Computed values

DFT-r2SCAN predicts that BiMgO3 (R3) (remark: without LO-TO splitting) has an ω_max(Γ) of 602 cm-1. r2SCAN + SOC gives electrons in EuGe2-type BaSi2 (remark: The undoped crystal's own electrons and holes change the coefficient by 10 μV/K or more up to 10²¹ per cm³ at 300 K, up to 10²¹ at 600 K and up to 10²¹ at 900 K, and the second set's often at heavier doping and lower temperature too. Those values hang on the overlap, and on giving electrons and holes the same relaxation time. r2SCAN can close a real gap. HSE06 gives these bands no gap) a S (900 K, doping 1e+18 cm⁻³) of -7 μV/K, a S (900 K, doping 1e+19 cm⁻³) of -7 μV/K, a S (900 K, doping 1e+20 cm⁻³) of -7 μV/K and a S (900 K, doping 1e+21 cm⁻³) of -12 μV/K. HSE06 + SOC predicts that holes in lautite (CuAsS) has a maximum PF/τ at 300 K with a Seebeck coefficient of at least 100 μV/K in magnitude of 4.5 ×10¹⁰ W/(m K² s) and a maximum PF/τ at 600 K with a Seebeck coefficient of at least 100 μV/K in magnitude of 29 ×10¹⁰ W/(m K² s). DFT-r2SCAN predicts that K2Sn2O3 (I213, cubic) has a highest LO frequency of the IR-active modes of 701 cm-1.